DFT results

DFT-r2SCAN run on Hf-V-Ga compound HfV6Ga6 in Immm, #71, neutral Ga-on-vanadium antisite defect (site 1 of 2), 26-atom cell finished: DOS within ~0.4 eV of E_F = 0.697 states/eV per atom
MS-PBEl run on Ba3ZrTa2O9 (barium zirconium tantalum oxide) in P4/mmm, #123 finished: DOS within ~0.4 eV of E_F = 0.189 states/eV per atom
DFT-HSE06 run on Ba2Cu2O3 (barium copper oxide), (100)-oriented slab, about 13 Å thick (on the ordered crystal's own axes), with Sr for the outermost Ba finished: calculated min. direct gap = 3.277 eV
DFT-PBEsol run on Ir-Ni-Cu-Al compound IrNi3CuAl5 in P4mm, #99 finished: volume per atom = 12.3 Å^3/atom
DFT (LDA) run on Sc3In3Ga2N8 in P2/m, Sn substituting for Ga (site 2 of 2), 1 in 4 finished: calculated width of the largest electronic gap close to E_F = 0.780 eV, calculated E_LUMO − E_HOMO = 0.000 eV
DFT-r2SCAN run on CsPO2H2(100) surface in Pnma, #62, 12.7 Å film finished: ionization energy = 5.92 eV
MACE-MPA-0 (machine-learned potential) run on MgB2S4 in I4/m, #87 finished: bulk modulus = 40 GPa
r2SCAN+D3(BJ)-ATM+SOC run on Nb3S4 (niobium sulfide) in P-3m1, #164, nanosheet, 1 layer finished: E_f = -1.29 eV per atom
TPSS run on InVO4-V, P-for-In substitution, 1 in 4 (remark: doubtful: it includes the strain energy of another functional's geometry) finished: substitution energy E_sub = -0.45 eV
DFT-HSE06 run on Zr4N3 (zirconium nitride) in P-1, #2 finished: DOS within ~0.4 eV of E_F = 0.306 states/eV per atom
DFT-r2SCAN run on TiMn2O6 in P-31m (remark: not the ground state) finished: volume per atom = 9.5 Å^3/atom
DFT-PBEsol run on Hf-Zr-Mo-Zn compound HfZrMoZn in P4mm, #99 finished: volume per atom = 17.9 Å^3/atom
DFT-r2SCAN run on Zr6VNiO2 (zirconium vanadium nickel oxide) in Amm2, #38 finished: net spin moment = 0.15 μB/atom
SOGGA run on Pt-Ag compound PtAg8 in I4/mmm, #139, (001) facet, 4.0 Å film (remark: doubtful) finished: work function = 4.64 eV
DFT-HSE06 run on BaScP2O8 in P-3m1, neutral Li interstitial, 36-atom cell, from the pure elements (remark: doubtful: it includes the strain energy of another functional's geometry) finished: formation energy = -5.32 eV
MACE-MPA-0 (machine-learned potential) run on Ba-Au-Sn compound BaAu2Sn in P6_3/mmc, #194, In-for-Sn substitution, 1 in 8 finished: substitution energy E_sub = 0.05 eV